DFT results

crystal & symmetry & method & superconducting temperature by isotropic Eliashberg theory in r2SCAN [K] \\
\hline
BaZnAl$_{3}$ & I4mm & isotropic Eliashberg theory in r2SCAN & 0.3 \\